Simulation summary

According to r2SCAN+D3(BJ), CaRh2GeP in I4mm, No. 107 has a density of electronic states g(E) within roughly 0.2 eV on either side of the Fermi level of 0.494 states/eV per atom.
According to r2SCAN, the point defect Hg_Ga in ordered In0.75Ga0.25Te in Cmmm, No. 65 (1 of 4 replaced) has a lattice constant a of 8.707 angstrom, a b of 12.33 angstrom, a cell parameter along the c axis of 4.363 angstrom, an average distance from the dopant site to its 6 nearest neighbors of 3.121 angstrom and a change in average atomic volume of 0.480 %.
According to PBEsol, the (100) surface of CsAc2F7 in Cmmm (3.9 Å film) has a calculated electronic band gap of 5.3 eV.
According to HSE06, the neutral point defect Nb_Co (next to 4 Co, 2 Cr and 6 Nb) in NbCrCo in Amm2, No. 38 (vs. pure elements, 36 atoms/cell) (remark: doubtful: it includes the strain energy of another functional's geometry) has an E_form of 0.0 eV.
At the HSE06 level, the (010) surface plane of Ba2SiO2S2 in P2_1/m, No. 11 (t_film = 12.1 Å) shows a calculated minimum direct band gap of 4.418 eV.
At the HSE06 level, the neutral point defect Vac_V (site 2 of 2) in V2FeGa in Ama2, No. 40 (vs. pure elements, 32 atoms/cell) (remark: doubtful: it includes the strain energy of another functional's geometry) shows an E_form of 3.0 eV.
According to r2SCAN+rVV10, the point defect Pb_Ga (site 1 of 2) in In3Ga2AlN6 in R3, No. 146 (1 of 4 replaced) has an energy of substitution of 2.8 eV.
According to LDA, Ta4CoSi in I422, No. 97 has a density of electronic states g(E) within roughly 0.2 eV on either side of the Fermi level of 0.909 states/eV per atom.
At the HSE06 level, Bi substituting for W (site 1 of 3) in Ta3W3Mo in Cm (1 in 12) shows an energy of substitution of 2.8 eV.
According to BLYP, the (110) surface plane of Ti4NbRu5 in P4/mmm, No. 123 (t_film = 8.7 Å) has a density of electronic states g(E) within roughly 0.2 eV on either side of the Fermi level of 0.713 states/eV per atom.
According to r2SCAN, a neutral N interstitial in InGa6AlN8 in F-43m (32-atom cell) has a cell spin magnetic moment of 1 μ_B and a maximum local spin moment of 0.478 μ_B.
According to r2SCAN+D3(BJ), a neutral Ne interstitial in In2STe2 in Fdd2 (30-atom cell, from the pure elements) (remark: doubtful: it includes the strain energy of another functional's geometry) has an E_form of 0.0 eV.
At the HSE06 level, the neutral point defect V_Mg in MgFeAlO4 in Imma, No. 74 (28-atom supercell) shows a calculated largest energy gap near the Fermi level of 1.875 eV, a calculated HOMO-LUMO energy gap ΔE_HL of 1.038 eV, a cell spin magnetic moment of 0.000 μ_B and a maximum local spin moment of 4.148 μ_B.
At the optB88-vdW level, the neutral point defect V_Zr (next to 4 P) in Zr4GeP2 in P2_1/m, No. 11 (28-atom supercell) shows a density of electronic states g(E) within roughly 0.4 eV on either side of the Fermi level of 0.524 states/eV per atom.
According to PET-MAD-S 1.6 (machine-learned potential), the (110) surface plane of Fr2NaAlCl6 in Fm-3m, No. 225 (t_film = 7.3 Å) has a specific surface energy of 0.3 J m⁻².
At the HSE06 level, As substituting for P in Ta4CoP in P4/mcc (1 in 4) shows a density of electronic states g(E) within roughly 0.4 eV on either side of the Fermi level of 0.416 states/eV per atom.